DFT results

With PET-OMat-S (machine-learned potential), we obtain for GeKP (R3m) a bulk modulus of 33 GPa.
Calculations on O6SrTa2 (P4/mmm) (+2% biaxial strain parallel to (001), zero out-of-plane strain) with r2SCAN yield an onset of strong absorption (10 per μm) of 3.736 eV, a reflectance at 589 nm of 15.39 %, a refractive index at 589 nm of 2.291, an extinction coefficient at 589 nm of 0.000, a refractive index at 193 nm of 1.471 and an extinction coefficient at 193 nm of 1.853.
Calculations on Mg2Pb2ZnSe5 (Imm2) with r2SCAN-L yield a mean electron mass of 0.61 electron masses.
With EAM (force field), we obtain for Ni8Mg (I4/mmm) a shear modulus (Hill average) of 43.34 GPa, a Young's modulus (Hill average) of 116.3 GPa, an elastic constant C11 of 168.4 GPa, an elastic constant C12 of 84.06 GPa, an elastic constant C13 of 108.4 GPa and an elastic constant C33 of 166.7 GPa.
Calculations on 1T-PdSe2 (P-3m1) with r2SCAN+D3(BJ) yield a lattice constant a of 3.748 Å, a lattice constant c of 4.864 Å, a density of 7.420 g/cm³, a mean distance to the nearest neighbour of 2.521 Å and a shortest distance from Pd to another atom of 2.521 Å. As measured, PdSe2 (distorted pyrite-type orthorhombic, Pbca) has a density of 6.77 g/cm³.
With r2SCAN, we obtain for Mo2W2PdPt7 (Pmm2) a density of states within about 0.4 eV of the Fermi level of 0.539 states/eV per atom.
With PBEsol, we obtain for Rb4AgH5 (R-3m) a hole mass (harmonic mean over directions) of 0.904 m_e.
Calculations on C5Si3Ti2 (I-4m2) with r2SCAN yield a density of 3.489 g/cm³, a mean distance to the nearest neighbour of 1.932 Å, a lattice constant a of 3.157 Å, a lattice constant c of 22.92 Å and a mean distance from the Ti site to its 4 nearest neighbours of 2.021 Å.
Calculations on Br3N3W2 (Pm) with r2SCAN+rVV10 yield a density of states within about 0.2 eV of the Fermi level of 0.342 states/eV per atom.
With PBEsol, we obtain for ordered Hf0.25Ti0.75O2 (Cm) (biaxially strained by +1% in the (001) plane) a mean electron mass of 0.69 electron masses.
With PBEsol, we obtain for MnPd8 (I4/mmm) a transverse speed of sound in a polycrystal of 2.359 km/s and an elastic Debye temperature of 324.2 K.
Calculations on MnTi2Se4 (C2/m) (spins parallel) with r2SCAN yield a net moment of 0.4 μB per atom.
With TM, we obtain for ErPtO2 (R-3m) a calculated band gap of 0.0 eV.
Calculations on Al4CaPd2Si2Sr (C2) with HSE03+SOC yield a calculated band gap of 0.0 eV.
Calculations on C2N2TaZr3 (R-3m) (biaxially strained by +2% in the (0001) plane) with r2SCAN yield a volume of 12 Å³ per atom.
With evGW0@r2SCAN, we obtain for CFSr (C2/m) (biaxially strained by -4.5% in the (001) plane) a calculated band gap of 6.8 eV.